DFT results

## BaRh4Sn6 (I-42m), (001) surface, 9.6 Å film
GGA-PBEsol results
surface energy per unit area: 1.05 J m⁻²

## Cu2NiMg4 (0001) surface (R-3m, rhombohedral), 7.0 Å film
GGA-PBEsol results
surface energy per unit area: 0.90 J m⁻²

## Sr2ZnNBi (P21/m), (010) surface, 6.3 Å film
HSE06 hybrid DFT results
surface energy per unit area: 0.71 J m⁻²

## Al4CoIr2 (0001) surface (R-3m, rhombohedral), 19.9 Å film
r2SCAN meta-GGA results
surface energy per unit area: 1.62 J m⁻²

## MgRh5Zn4 (P4/mmm), (110) surface, 4.2 Å film
BLYP results
remark: doubtful: it includes the strain energy of another functional's geometry
surface energy per unit area: 1.26 J m⁻²

## VTiO4 (110) surface (C2221, orthorhombic), 4.6 Å film
HSE06 hybrid DFT results
remark: doubtful: it includes the strain energy of another functional's geometry
surface energy per unit area: 0.53 J m⁻²

## Ti3Co2Au3 (P-62m), (10-10) surface, 5.9 Å film
DFT-LDA results
remark: doubtful: it includes the strain energy of another functional's geometry
surface energy per unit area: 2.67 J m⁻²

## GaIn4P4Sb (100) surface (Imm2, orthorhombic), 4.2 Å film
HSE12s+SOC results
remark: doubtful: it includes the strain energy of another functional's geometry
surface energy per unit area: 0.49 J m⁻²

## V2ZrB2 (100) surface (I4/mmm, tetragonal), 10.2 Å film
PET-OMat-S (machine-learned potential) results
surface energy per unit area: 2.87 J m⁻²

## AlAg3La (100) surface (I4mm, tetragonal), 8.6 Å film
HSE06 hybrid DFT results
remark: doubtful: it includes the strain energy of another functional's geometry
surface energy per unit area: 0.90 J m⁻²

## GaCu2Mn (110) surface (Fm-3m, cubic), 4.1 Å film
GGA-PBEsol results
surface energy per unit area: 1.55 J m⁻²

## GaZnAg3Mg (100) surface (P21/m, monoclinic), 14.8 Å film
r2SCAN meta-GGA results
surface energy per unit area: 1.01 J m⁻²

## TaWGe (P-62m), (10-10) surface, 18.3 Å film
GGA-PBEsol results
surface energy per unit area: 2.66 J m⁻²

## rhombohedral BiBaO3 (11-20) surface, 6.2 Å film
r2SCAN meta-GGA results
surface energy per unit area: 0.70 J m⁻²

## SnInAg (11-20) surface (R3m, rhombohedral), 5.0 Å film
HSE06 hybrid DFT results
remark: doubtful: it includes the strain energy of another functional's geometry
surface energy per unit area: 0.41 J m⁻²

## Mo2V (110) surface (Cmcm, orthorhombic), 12.0 Å film
r2SCAN meta-GGA results
surface energy per unit area: 3.49 J m⁻²